Calculated properties

Ir3 Ni4 Se1 Ta2 (space group I4/mmm)
functional: r2SCAN+rVV10
atomic volume: 14 Å³ per atom